formula  space group  functional  remark  net magnetic moment μ [μB per atom]
CaHg2Se2S  Cmc21  r2SCAN+rVV10  -  0.0
triclinic La15LuSi24O72  P1  r2SCAN meta-GGA  -  0.0
monoclinic Ca2Ge3O8  C2/m  HSE06 hybrid DFT  -  0.0
tetragonal LuScIr2  P4/mmm  r2SCAN meta-GGA  -  0.0
ZnAl2Te4  I-4  HSE06 hybrid DFT  -  0.0
Y2C3  I-43d  r2SCAN meta-GGA  -  0.0
monoclinic Cu8MnSn3Se4S8  Cm  r2SCAN meta-GGA  the magnetic order is undecided  0.1
monoclinic VO(SeO3)  P21/c  HSE06 hybrid DFT  the magnetic order is undecided  0.0
Ba3ZnGe2  P21/c  r2SCAN+rVV10  -  0.0
orthorhombic Pd6Ag5Ga  Immm  r2SCAN meta-GGA  -  0.0
rhombohedral Ni2ScSbO6  R3  r2SCAN meta-GGA  -  0.0
hexagonal Cs3OI  P63/mmc  r2SCAN+rVV10  -  0.0
orthorhombic VW12Mo11O48  Cmmm  r2SCAN+U  -  0.7
Sb5Se8  F-43m  r2SCAN meta-GGA  -  0.0
orthorhombic RbDyZnTe3  Cmcm  r2SCAN meta-GGA  4f moments left out  0.0
rhombohedral FeAl31O48  R3  PBE0  the magnetic order is undecided  0.1
monoclinic InGa2Te3  C2/m  vdW-DF3-opt2  -  0.0
monoclinic GeNbTe6  C2/m  r2SCAN+rVV10  -  0.0
SrCa6O(PO4)4  R-3m  r2SCAN meta-GGA  -  0.0
cubic BaB6  Pm-3m  r2SCAN meta-GGA  -  0.0
rhombohedral CuSbF6  R-3  r2SCAN meta-GGA  -  0.0
rhombohedral Mg15ZnB144N16  R3m  r2SCAN meta-GGA  -  0.0
trigonal LiAgSiF6  P-31c  r2SCAN+rVV10  -  0.0
Sr24MnIr7O48  P-1  r2SCAN meta-GGA  the magnetic order is undecided  0.1
cubic Mg2Ge3O8  P4332  HSE06 hybrid DFT  -  0.0
tetragonal CaMgBi  I4/mmm  r2SCAN+rVV10  -  0.0
tetragonal LaIr4In6  I-42m  r2SCAN meta-GGA  -  0.0
orthorhombic LaRuGa2  Cmcm  r2SCAN+rVV10  -  0.0
rhombohedral Mg5Ta3N8  R-3m  r2SCAN meta-GGA  -  0.0
K16ZrSi7Se8S16  Cm  r2SCAN+rVV10  -  0.0
Pd6SnSbTe  I4mm  r2SCAN meta-GGA  -  0.0
Tb2Ir2In  C2/c  r2SCAN meta-GGA  4f moments left out  0.0